Simulation summary

We ran r²SCAN on r²SCAN+rVV10 geometries on a surface Ge atom (bonded to O and Ge, and to 2 O of the adsorbate; 1.2 Å below the adsorbate-free surface's top heavy atom) beside reacted O3 (split into O (on Ge) and O2 (on Ge)) on OH/H-terminated Ge(100)-(2×1) (one of each per dimer, all OH on the same side of the dimer row) (coverage = 0.78/nm2) (remark: other products may be lower) and found that its initial-state Bader charge of Ge (no core hole) is 1.75 e and its Bader charge of Ge with the core hole (hole charge included) is 1.85 e.